{"compound": "amorphous InGaZnO4 cooled from the melt at 3 K/ps", "system": "O atom (bonded to 1 Ga and 3 Zn; 3.37 Å from the defect) at an O vacancy (charge 0; the missing O was bonded to 1 In, 1 Ga and 2 Zn; nearest metals Ga at 1.7 Å, Zn at 1.7 Å, In at 2.6 Å, Zn at 2.8 Å and Ga at 3.7 Å)", "method": "r²SCAN", "remark": "such values missed their lab check; a learned potential made the glass; the sign means little, as η is near 1", "¹⁷O quadrupolar coupling constant C_Q [MHz]": -1.96, "electric field gradient asymmetry parameter": 0.92}